Calculated properties

Within r2SCANh, ScCd$_{3}$AlO$_{6}$ (R3m, No. 160) is found to have a calculated smallest direct gap of 1.992 eV.